a-SiO2 slab with 4.1 surface OH per nm², Mo(CO)6 adsorbed on a full inhibitor layer of (dimethylamino)dimethyl(octyl)silane (bound by SiMe2(nOct)(NMe2) + H* → SiC10H23* + C2H7N; 2.8 per nm²), less one molecule per cell,, 1.45 nm² cell, gas at 10 Pa
functional: transition-state theory on optB88-vdW//r²SCAN+rVV10
remark: not checked against measurements; a better pose may have been missed; one patch of a glass that a learned potential made; the reference layer relaxed to a lower form; the slab has a lower form; with estimated vibrations
log10 of the equilibrium fractional coverage by the intact molecule at 250 °C, ignoring reactions: -6.2

NH2/H-terminated Si(100)-(2×1) (one of each per dimer, all NH2 on the same side of the dimer row), HfCl4 adsorbed, 1.18 nm² cell, gas at 10 Pa
functional: transition-state theory on ωB97M-V//r²SCAN+rVV10
remark: not checked against measurements
log10 of the equilibrium fractional coverage by the intact molecule at 250 °C, ignoring reactions: 0.0

Cu(110) (clean surface), HfCl4 adsorbed on a full inhibitor layer of butanethiol (bound by BuSH → C4H9S* + ½ H2; 5.6 per nm²), less one molecule per cell,, 1.08 nm² cell, gas at 10 Pa
functional: transition-state theory on rev-vdW-DF2//r²SCAN+rVV10
remark: not checked against measurements; with estimated vibrations
log10 of the equilibrium fractional coverage by the intact molecule at 250 °C, ignoring reactions: -9.5

clean TiN(100) surface, tricarbonyl(trimethylenemethane)ruthenium adsorbed on a full inhibitor layer of octylphosphonic acid (bound by OctPO3H2 → PC8H18O3* + ½ H2; 5.0 per nm²), less one molecule per cell,, 1.78 nm² cell, gas at 10 Pa
functional: transition-state theory on r²SCAN+rVV10
remark: not checked against measurements; its electronic state is in doubt; with estimated vibrations
log10 of the equilibrium fractional coverage by the intact molecule at 250 °C, ignoring reactions: -9.2

bare CoSi2(111), ending in a Si-Co-Si trilayer, MoF6 adsorbed, 1.10 nm² cell, gas at 10 Pa
functional: transition-state theory on optB88-vdW//r²SCAN+rVV10
remark: not checked against measurements; includes a rearrangement of the surface; the adsorbed molecule has a nearly broken bond
log10 of the equilibrium fractional coverage by the intact molecule at 250 °C, ignoring reactions: 0.0

a-HfO2 slab with 6.7 surface OH per nm², H2O adsorbed on a full inhibitor layer of 1-hexyne (bound by BuCCH + OH* → C6H9* + H2O; 5.0 per nm²), 1.19 nm² cell, gas at 10 Pa
functional: transition-state theory on ωB97M-V//r²SCAN+rVV10
remark: r2SCAN+rVV10 missed its lab check on layers' densities and losses; one patch of a glass that a learned potential made; the reference surface relaxed to a lower form
log10 of the equilibrium fractional coverage by the intact molecule at 250 °C, ignoring reactions: -4.1

bare Ru(0001), tricarbonyl(trimethylenemethane)ruthenium adsorbed on a full inhibitor layer of octylphosphonic acid (bound by OctPO3H2 → PC8H18O3* + ½ H2; 5.7 per nm²), 1.57 nm² cell, gas at 10 Pa
functional: transition-state theory on rev-vdW-DF2//r²SCAN+rVV10
remark: not checked against measurements; with estimated vibrations
log10 of the equilibrium fractional coverage by the intact molecule at 250 °C, ignoring reactions: -11.6

amorphous Al2O3 with 7.2 OH per nm², carrying the product of O-H* + CoCp(CO)2 → O-Co(CO)2* + CpH, H2 adsorbed, 1.11 nm² cell, gas at 10 Pa
functional: transition-state theory on HSE06-D3(BJ)//r²SCAN+rVV10
remark: not checked against measurements; one patch of a glass that a learned potential made; the slab has a lower form
log10 of the equilibrium fractional coverage by the intact molecule at 250 °C, ignoring reactions: -7.9

amorphous MoO3 slab with a surface OH density of 4.1 per nm², modeling the native oxide on molybdenum, tricarbonyl(trimethylenemethane)ruthenium adsorbed on a full inhibitor layer of bis(dimethylamino)dimethylsilane (bound by SiMe2(NMe2)2 + H* → SiC4H12N* + C2H7N; 2.0 per nm²), less one molecule per cell,, 1.46 nm² cell, gas at 10 Pa
functional: transition-state theory on HSE06-D3(BJ)//r²SCAN+rVV10
remark: not checked against measurements; one patch of a glass that a learned potential made; the reference layer relaxed to a lower form; with estimated vibrations
log10 of the equilibrium fractional coverage by the intact molecule at 250 °C, ignoring reactions: -5.1

rutile SnO2(110), hydroxylated (terminal OH: 4.7 nm⁻², bridging OH: 4.7 nm⁻²), tetrakis(dimethylamido)hafnium adsorbed on a full inhibitor layer of (dimethylamino)trimethylsilane (bound by SiMe3(NMe2) + H* → SiC3H9* + C2H7N; 2.3 per nm²), 1.29 nm² cell, gas at 10 Pa
functional: transition-state theory on optB88-vdW//r²SCAN+rVV10
remark: not checked against measurements; sensitive to the slab's thickness; with estimated vibrations
log10 of the equilibrium fractional coverage by the intact molecule at 250 °C, ignoring reactions: -8.0

Ta(110) (clean surface), HfCl4 adsorbed on a full inhibitor layer of aniline (bound by aniline → C6H6N* + ½ H2; 2.4 per nm²), 1.23 nm² cell, gas at 10 Pa
functional: transition-state theory on rev-vdW-DF2//r²SCAN+rVV10
remark: not checked against measurements; with estimated vibrations
log10 of the equilibrium fractional coverage by the intact molecule at 250 °C, ignoring reactions: -7.0

W(110) (clean surface), HfCl4 adsorbed on a full inhibitor layer of (3-aminopropyl)triethoxysilane (bound by APTES → SiC7H18NO2* + C2H5O*; 1.3 per nm²), 1.48 nm² cell, gas at 10 Pa
functional: transition-state theory on r²SCAN+rVV10
remark: not checked against measurements; the adsorbed precursor has a lower state, perhaps behind a barrier; the reference layer relaxed to a lower form; with estimated vibrations
log10 of the equilibrium fractional coverage by the intact molecule at 250 °C, ignoring reactions: -8.7

Mo(110), with half a layer of O in threefold hollows (2×1), MoCl5 adsorbed on a full inhibitor layer of (dimethylamino)trimethylsilane (bound by SiMe3(NMe2) → SiC3H9* + C2H6N*; 1.1 per nm²), less one molecule per cell,, 1.82 nm² cell, gas at 10 Pa
functional: transition-state theory on optB88-vdW//r²SCAN+rVV10
remark: not checked against measurements; with estimated vibrations
log10 of the equilibrium fractional coverage by the intact molecule at 400 °C, ignoring reactions: 0.0

Rh(111) (clean surface), tetrakis(dimethylamido)hafnium adsorbed on a full inhibitor layer of (dimethylamino)trimethylsilane (bound by SiMe3(NMe2) → SiC5H14N* + ½ H2; 2.0 per nm²), 0.99 nm² cell, gas at 10 Pa
functional: transition-state theory on r²SCAN+rVV10
remark: not checked against measurements; r2SCAN+rVV10's magnetism here may be an artefact; with estimated vibrations
log10 of the equilibrium fractional coverage by the intact molecule at 250 °C, ignoring reactions: -6.2

(0001) facet of wurtzite-type ZnO bearing 5.6 bridging hydroxyl (OH) groups per square nanometer, bis(cyclopentadienyl)ruthenium adsorbed, 1.08 nm² cell, gas at 10 Pa
functional: transition-state theory on rev-vdW-DF2//r²SCAN+rVV10
remark: not checked against measurements; the polar slab has an unscreened field
log10 of the equilibrium fractional coverage by the intact molecule at 250 °C, ignoring reactions: -7.4

Si0.5Ge0.5(100) with OH on each dimer's Si and H on its Ge, on alternate sides of the row, MoO2Cl2 adsorbed, 1.22 nm² cell, gas at 10 Pa
functional: transition-state theory on rev-vdW-DF2//r²SCAN+rVV10
remark: not checked against measurements; a lower, reacted state exists; one random arrangement of the alloy
log10 of the equilibrium fractional coverage by the intact molecule at 250 °C, ignoring reactions: -7.2